Computed values

two-atom system of uncharged Cu and Cs in free space, lowest electronic state found, classical scattering by the repulsive part of the potential, by centre-of-mass energy by scalar-relativistic LDA (remark: not checked against measurements) => σ_m at 100 eV 4.36 Å², σ_m at 300 eV 2.80 Å², σ_m at 1000 eV 1.59 Å², σ_m at 3000 eV 0.841 Å²